formula	symmetry	case	theory	remark	E_form (E_F at midgap) [eV]
Sr2(CN2)Cl2	C2/m	interstitial strontium (Sr_i), in the growth that favours it most	r2SCAN with HSE06 band edges	further charges may be stable	0.53
Cu2ZnGeSe2S2	Pmn21	aluminum replacing zinc (AlZn), in the growth that favours it most	r2SCAN with HSE06 band edges	further charges may be stable	0.75
dibarium silicide	Pnma	erbium replacing barium (ErBa), site 4c at 0.15 0.25 0.58, in the growth that favours it most	r2SCAN with HSE06 band edges	further charges may be stable	0.11
larnite (dicalcium silicate)	-	hydrogen at an interstitial site (H_i), in the growth that favours it most	r2SCAN with HSE06 band edges	-	1.44